DFT results

ZrAl in No. 63, Al_Zr–V_Zr defect complex | GGA-PBEsol (remark: the same calculation in r2SCAN missed its lab check on diffusion in compounds; its lowest form is Al vacancy plus 2 × Al on Zr's site) | Esp − E_unrec (∥ c), saddle point minus unreconstructed defect: 1.46 eV
Ru2Si in No. 62, Si vacancy (V_Si) | GGA-PBEsol (remark: the same calculation in r2SCAN missed its lab check on diffusion in compounds; its lowest form is Ru vacancy plus Ru on Si's site) | energy of the saddle point for b-axis diffusion above the unreconstructed defect configuration: 1.45 eV | migration energy Em (∥ c): 2.75 eV | activation energy for diffusion along c (formation + migration), stoichiometric crystal at 300 °C: 5.16 eV | migration energy along c, referenced to the lowest-energy metastable state on the migration path: 2.46 eV | Esp − E_unrec (∥ c), saddle point minus unreconstructed defect: 2.23 eV
tantalum trialuminide in No. 139, native Ta interstitial (Ta_i), D022 structure | r²SCAN (remark: this method missed its lab check on diffusion in compounds; its lowest form is Ta on Al's site plus Al interstitial) | Esp − E_unrec (∥ c), saddle point minus unreconstructed defect: 0.72 eV
lanthanum disilicide in No. 141, native La interstitial (La_i) | r²SCAN (remark: this method missed its lab check on diffusion in compounds; its lowest form is La on Si's site plus Si interstitial; a lower path may exist) | Esp − E_unrec (∥ c), saddle point minus unreconstructed defect: 0.41 eV